Computed values

HSE06 gives Mn₂Fe₃Cr(PO₄)₆ [P1] a theoretical band-gap energy of 2.02 eV. PBEsol+DMFT at 600 K with a fixed double counting, paramagnetic gives MnCo₅Ga₂ [I4/mmm] a PM-state E_gap (DMFT) of 0.0 eV, a maximum root-mean-square z component of the instantaneous local moment in DMFT of 3.55 μB and a largest long-time local moment (z component, paramagnetic DMFT) of 3.34 μB. r²SCAN+U predicts that KFe₄Si₃O₁₂ [P1] has a K_0 of 59 GPa. r2SCAN predicts that the (010) surface plane of dicesium disulfide [Immm] has a surface energy γ of 0.15 J/m². r2SCAN gives Zr₃CuN [Cmcm] an E_form of -0.95 eV per atom. r2SCAN predicts that Nb₂VC₂ [C2/m] has a K_0 of 235 GPa. r²SCAN+U gives double perovskite Sr₂CrTaO₆ a density ρ of 6.80 g/cm^3 and a decomposition energy (negative if stable) of -61 meV per atom. r²SCAN+rVV10 gives In₈SbP₇ [F4̄3m] a K_0 of 66 GPa. r²SCAN+DMFT at 600 K, paramagnetic gives BaMnSe3 [C2/c] a maximum root-mean-square z component of the instantaneous local moment in DMFT of 3.52 μB and a largest long-time local moment (z component, paramagnetic DMFT) of 3.30 μB. r2SCAN predicts that SnGeO₄ [P4̄2₁m] has a density ρ of 6.63 g/cm^3, a decomposition energy (negative if stable) of 41 meV per atom and a cohesive energy per atom of 4.89 eV per atom. r2SCAN gives Ba4Ga3Si [Pmm2] a density ρ of 4.69 g/cm^3, a decomposition energy (negative if stable) of 35 meV per atom, a cohesive energy per atom of 3.14 eV per atom and a DOS at E_F of 0.40 per eV per atom. HSE06 gives nickel orthosilicate spinel a theoretical min. direct gap of 4.98 eV.